Computed values

[DFT-r2SCAN] YInSn2 (space group I4/mmm): Fermi-level DOS projected onto Y 4d orbitals (per eV per Y atom) = 0.47, Fermi-level DOS projected onto In 5s orbitals (per eV per In atom) = 0.054, Fermi-level DOS projected onto In 5p orbitals (per eV per In atom) = 0.21, Fermi-level DOS projected onto Sn 5s orbitals (per eV per Sn atom) = 0.076, Fermi-level DOS projected onto Sn 5p orbitals (per eV per Sn atom) = 0.25
[r²SCAN+rVV10] Sr3SnBi4 (space group Pmn21, no. 31): Fermi-level DOS projected onto Sr 4d orbitals (per eV per Sr atom) = 0.27, Fermi-level DOS projected onto Sn 5s orbitals (per eV per Sn atom) = 0.041, Fermi-level DOS projected onto Sn 5p orbitals (per eV per Sn atom) = 0.62, Fermi-level DOS projected onto Bi 6s orbitals (per eV per Bi atom) = 0.024, Fermi-level DOS projected onto Bi 6p orbitals (per eV per Bi atom) = 0.62
[DFT-r2SCAN] Mg8NiIr2 (space group C2/m, no. 12): Fermi-level DOS projected onto Ni 3d orbitals (per eV per Ni atom) = 0.46, Fermi-level DOS projected onto Ir 5d orbitals (per eV per Ir atom) = 0.53
[DFT-r2SCAN] Cu2P3O10 (space group P21/m, no. 11): Fermi-level DOS projected onto Cu 3d orbitals (per eV per Cu atom) = 0.55, Fermi-level DOS projected onto P 3p orbitals (per eV per P atom) = 0.010, Fermi-level DOS projected onto O 2p orbitals (per eV per O atom) = 0.086